DFT results

| formula | symmetry | system | functional | remark | result |
|---|---|---|---|---|---|
| Ti5GeSb2 | I4/mcm | - | DFT (LDA) | - | density of states N(E) averaged over approximately EF ± 0.4 eV 0.917 states/eV per atom |
| GeSi11 | R3 | neutral interstitial hydrogen (H_{i}), supercell of 48 atoms, under silicon-rich conditions | mBEEF | doubtful: it includes the strain energy of another functional's geometry | formation enthalpy 1.8 eV |
| W2O3I2Br2 | P1 | - | rev-vdW-DF2 | - | computed Eg 0.0 eV |
| Co3SiGe | Cm | - | DFT-PBEsol | - | volume 12 Å³/atom |